Simulation summary

When MgOs₂O₆ (space group P4₂/mnm) is calculated with r2SCAN, the spin-orbit-corrected cohesive energy E_coh is 5.40 eV/atom. When Li2CaTa2O7 (space group I4/mmm) is calculated with r2SCAN, the spin-orbit-corrected cohesive energy E_coh is 6.36 eV/atom. When CaWN₃ (space group C2/m) is calculated with r2SCAN, the spin-orbit-corrected cohesive energy E_coh is 5.63 eV/atom. When Rb₂TaOF₅ (space group I4mm) is calculated with r2SCAN, the spin-orbit-corrected cohesive energy E_coh is 5.10 eV/atom. When CaIrPt (space group Imma) is calculated with r2SCAN, the spin-orbit-corrected cohesive energy E_coh is 5.30 eV/atom. We ran r2SCAN+rVV10 on TaF5 (space group Cc) and found that its spin-orbit-corrected cohesive energy E_coh is 5.47 eV/atom. We ran r2SCAN on Ca₂IrO₄ (space group Pbca) and found that its spin-orbit-corrected cohesive energy E_coh is 5.39 eV/atom. When LiOsWO₆ (space group P4₂nm) is calculated with r2SCAN, the spin-orbit-corrected cohesive energy E_coh is 5.62 eV/atom.